First-principles data

compound	system	theory	remark	result
W substituting for Ni at the Σ9 (221)[1-10] symmetric tilt grain boundary in CsCl-type NiAl	one solute atom per 0.74 nm²	DFT-PBEsol	not checked against measurements	minimum segregation energy over all sites, relative to a substitutional site in bulk NiAl (negative if bound) -0.72 eV
Mn substituting for Ni at the coincidence interface of NiAl(110) with N-terminated wurtzite AlN(000-1)	substituting on the most compressed Ni site, one solute atom per 0.93 nm², matched at 8:11 surface cells, rotated by 12.4°, AlN strained by 3.7% and -2.7%	DFT (r2SCAN)	not checked against measurements; an idealized interface, with no sites tried inside the AlN	solute segregation energy, referenced to a substitutional site in bulk NiAl (negative values favour segregation) -0.52 eV